crystal & space group & method & formation energy [eV per atom] \\
\hline
Au2 Ge1 S3 & Imm2 & PET-OMat-S (machine-learned potential) & -0.04 \\
Ge1 Mg4 Sb8 Sn3 & P1 & r²SCAN & -0.18 \\